Calculations on ordered Sn0.25Si0.75 (P-4m2, no. 115) (+2% biaxial strain in (110), no Poisson relaxation) with GFN1-xTB (tight binding) (remark: without LO-TO splitting) yield a highest zone-center phonon of 418 cm-1.
With PET-OMAD-S (machine-learned potential), we obtain for Ge3Si3N8 (R3) (remark: without LO-TO splitting) a highest zone-center phonon of 894 cm-1.
With DFT-LDA, we obtain for MnCrAl2 (Fm-3m, no. 225) (in the MnCrGa2 lattice) (remark: without LO-TO splitting) a highest zone-center phonon of 356 cm-1.
With GGA-PBEsol, we obtain for BaPbZr2O6 (I4mm, no. 107) (remark: without LO-TO splitting) a highest zone-center phonon of 799 cm-1.